First-principles data

We ran r²SCAN+rVV10 on SnAl2S4 (Pnna) and found that its area-weighted mean surface energy from the Wulff construction is 0.35 J/m^2, its area fraction of the dominant facet family in the Wulff shape is 47 %, its flatness of the equilibrium crystal habit is 1.19, its elongation of the equilibrium crystal shape is 1.89, its Wulff shape sphericity Ψ is 0.84 and its nanoparticle formation energy (size 5 nm) is -0.946 eV/atom.
We ran DFT-r2SCAN on MnP-type rhodium monosilicide and found that its area-weighted mean surface energy from the Wulff construction is 1.88 J/m^2, its area fraction of the dominant facet family in the Wulff shape is 36 %, its flatness of the equilibrium crystal habit is 1.32, its elongation of the equilibrium crystal shape is 1.04, its Wulff shape sphericity Ψ is 0.93 and its nanoparticle formation energy (size 5 nm) is -0.635 eV/atom.
When delafossite silver cobaltite (R-3m) is calculated with r²SCAN+U, the area-weighted mean surface energy from the Wulff construction is 1.40 J/m^2, the area fraction of the dominant facet family in the Wulff shape is 71 %, the flatness of the equilibrium crystal habit is 1, the elongation of the equilibrium crystal shape is 1.45, the Wulff shape sphericity Ψ is 0.86 and the nanoparticle formation energy (size 5 nm) is -0.802 eV/atom.
We ran r²SCAN+rVV10 on La2SbTe (P4/mmm) (face: (0 0 1)) and found that its area-weighted mean surface energy from the Wulff construction is 0.65 J/m^2, its area fraction of the dominant facet family in the Wulff shape is 67 %, its flatness of the equilibrium crystal habit is 1, its elongation of the equilibrium crystal shape is 1, its Wulff shape sphericity Ψ is 0.81 and its nanoparticle formation energy (size 5 nm) is -1.513 eV/atom.
When Hf4Ta2TlB8Bi (Imm2) is calculated with DFT-r2SCAN, the area-weighted mean surface energy from the Wulff construction is 0.67 J/m^2, the area fraction of the dominant facet family in the Wulff shape is 80 %, the flatness of the equilibrium crystal habit is 7.1, the elongation of the equilibrium crystal shape is 1.11, the Wulff shape sphericity Ψ is 0.51 and the nanoparticle formation energy (size 5 nm) is -0.631 eV/atom.
We ran DFT-r2SCAN on Ta2SbO6F3 (I222) and found that its area-weighted mean surface energy from the Wulff construction is 0.43 J/m^2, its area fraction of the dominant facet family in the Wulff shape is 54 %, its flatness of the equilibrium crystal habit is 1.05, its elongation of the equilibrium crystal shape is 3.39, its Wulff shape sphericity Ψ is 0.76 and its nanoparticle formation energy (size 5 nm) is -2.672 eV/atom.
We ran DFT-r2SCAN on SnNi2Co15 (Cmcm) and found that its area-weighted mean surface energy from the Wulff construction is 0.90 J/m^2, its area fraction of the dominant facet family in the Wulff shape is 73 % and its elongation of the equilibrium crystal shape is 1.01.
We ran DFT-r2SCAN on HfY10N12 (I4mm) and found that its area-weighted mean surface energy from the Wulff construction is 0.64 J/m^2, its area fraction of the dominant facet family in the Wulff shape is 60 %, its flatness of the equilibrium crystal habit is 2.96, its elongation of the equilibrium crystal shape is 1, its Wulff shape sphericity Ψ is 0.70 and its nanoparticle formation energy (size 5 nm) is -1.749 eV/atom.
We ran DFT-r2SCAN on W3VLiS8 (P63/mmc) (face: (0 0 1)) and found that its area-weighted mean surface energy from the Wulff construction is 0.44 J/m^2, its area fraction of the dominant facet family in the Wulff shape is 69 %, its flatness of the equilibrium crystal habit is 6.12, its elongation of the equilibrium crystal shape is 1, its nanoparticle formation energy (size 5 nm) is -0.930 eV/atom and its {0001} Wulff area fraction is 69 %.
We ran DFT-r2SCAN on Na2Si2O5 (I4cm) and found that its area-weighted mean surface energy from the Wulff construction is 0.46 J/m^2, its area fraction of the dominant facet family in the Wulff shape is 85 % and its flatness of the equilibrium crystal habit is 1.
We ran r²SCAN+U on sodium cuprate(III) (C2/m) and found that its area-weighted mean surface energy from the Wulff construction is 0.60 J/m^2, its area fraction of the dominant facet family in the Wulff shape is 48 %, its flatness of the equilibrium crystal habit is 2.44, its elongation of the equilibrium crystal shape is 1.2, its Wulff shape sphericity Ψ is 0.76 and its nanoparticle formation energy (size 5 nm) is -1.076 eV/atom.
When Hf8Hg3B4Bi5 (P-6m2) is calculated with r²SCAN+rVV10, the area-weighted mean surface energy from the Wulff construction is 0.56 J/m^2, the area fraction of the dominant facet family in the Wulff shape is 74 %, the flatness of the equilibrium crystal habit is 5.36, the elongation of the equilibrium crystal shape is 1 and the nanoparticle formation energy (size 5 nm) is -0.310 eV/atom.
When Li5V4B10F2 (R-3m) is calculated with DFT-r2SCAN, the area-weighted mean surface energy from the Wulff construction is 1.17 J/m^2, the area fraction of the dominant facet family in the Wulff shape is 60 %, the flatness of the equilibrium crystal habit is 3.39, the elongation of the equilibrium crystal shape is 1 and the nanoparticle formation energy (size 5 nm) is -0.959 eV/atom.
When Ru4Sr3O16 (P-4) is calculated with DFT-r2SCAN (remark: with most of the surface rearranged), the area-weighted mean surface energy from the Wulff construction is 0.35 J/m^2, the area fraction of the dominant facet family in the Wulff shape is 53 %, the flatness of the equilibrium crystal habit is 1.45, the elongation of the equilibrium crystal shape is 1, the Wulff shape sphericity Ψ is 0.90 and the nanoparticle formation energy (size 5 nm) is -1.507 eV/atom.
We ran DFT-r2SCAN on CsHf2Ir8Sb2 (P4/mmm) and found that its area-weighted mean surface energy from the Wulff construction is 0.63 J/m^2, its area fraction of the dominant facet family in the Wulff shape is 75 %, its flatness of the equilibrium crystal habit is 5.72, its elongation of the equilibrium crystal shape is 1, its Wulff shape sphericity Ψ is 0.58 and its nanoparticle formation energy (size 5 nm) is -0.477 eV/atom.
We ran DFT-r2SCAN on V2PaSi2C (P4/mmm) and found that its area-weighted mean surface energy from the Wulff construction is 2.31 J/m^2, its area fraction of the dominant facet family in the Wulff shape is 29 %, its flatness of the equilibrium crystal habit is 1.21, its elongation of the equilibrium crystal shape is 1, its Wulff shape sphericity Ψ is 0.96 and its nanoparticle formation energy (size 5 nm) is -0.424 eV/atom.
When Rb2CuVS4 (Fddd) is calculated with r²SCAN+rVV10, the area-weighted mean surface energy from the Wulff construction is 0.32 J/m^2, the area fraction of the dominant facet family in the Wulff shape is 40 %, the flatness of the equilibrium crystal habit is 1.36, the elongation of the equilibrium crystal shape is 2.8, the Wulff shape sphericity Ψ is 0.78 and the nanoparticle formation energy (size 5 nm) is -1.122 eV/atom.
When KYGeS3 (P21/m) is calculated with r²SCAN+rVV10, the area-weighted mean surface energy from the Wulff construction is 0.35 J/m^2, the area fraction of the dominant facet family in the Wulff shape is 46 %, the flatness of the equilibrium crystal habit is 1.75, the elongation of the equilibrium crystal shape is 1.28, the Wulff shape sphericity Ψ is 0.81 and the nanoparticle formation energy (size 5 nm) is -1.459 eV/atom.
When AlCsTe2 (I4/mcm) is calculated with r²SCAN+rVV10, the area-weighted mean surface energy from the Wulff construction is 0.29 J/m^2, the area fraction of the dominant facet family in the Wulff shape is 37 %, the flatness of the equilibrium crystal habit is 1, the elongation of the equilibrium crystal shape is 1.48, the Wulff shape sphericity Ψ is 0.93 and the nanoparticle formation energy (size 5 nm) is -0.894 eV/atom.
We ran r²SCAN+rVV10 on PbW5Ta11 (P4/nmm) and found that its area-weighted mean surface energy from the Wulff construction is 0.62 J/m^2, its area fraction of the dominant facet family in the Wulff shape is 86 %, its flatness of the equilibrium crystal habit is 11.29, its elongation of the equilibrium crystal shape is 1 and its Wulff shape sphericity Ψ is 0.41.
When AlB2-type chromium diboride is calculated with DFT-r2SCAN, the area-weighted mean surface energy from the Wulff construction is 2.18 J/m^2, the flatness of the equilibrium crystal habit is 1.1, the elongation of the equilibrium crystal shape is 1, the Wulff shape sphericity Ψ is 0.90 and the nanoparticle formation energy (size 5 nm) is -0.209 eV/atom.
We ran DFT-r2SCAN on RuSrO4 (I41/a) and found that its area-weighted mean surface energy from the Wulff construction is 0.53 J/m^2, its area fraction of the dominant facet family in the Wulff shape is 37 %, its flatness of the equilibrium crystal habit is 1.41, its elongation of the equilibrium crystal shape is 1, its Wulff shape sphericity Ψ is 0.93 and its nanoparticle formation energy (size 5 nm) is -1.747 eV/atom.
When Ba4Sb3 (I-43d) (face: (1 0 0)) is calculated with r²SCAN+rVV10 (remark: with most of the surface rearranged), the area-weighted mean surface energy from the Wulff construction is 0.52 J/m^2, the flatness of the equilibrium crystal habit is 1, the elongation of the equilibrium crystal shape is 1 and the nanoparticle formation energy (size 5 nm) is -1.110 eV/atom.
We ran r²SCAN+rVV10 on titanium disulphide (C2/m) (face: (1 0 3)) and found that its area-weighted mean surface energy from the Wulff construction is 0.28 J/m^2, its area fraction of the dominant facet family in the Wulff shape is 53 %, its flatness of the equilibrium crystal habit is 2.76, its elongation of the equilibrium crystal shape is 1.51, its nanoparticle formation energy (size 5 nm) is -1.416 eV/atom and its {103} Wulff area fraction is 53 %.